Simulation summary

monoclinic Hf2TiSnO8 (No. 3) | DFT-PBEsol | ⟨dNN⟩ (Sn site, 7-fold coordination): 2.245 Å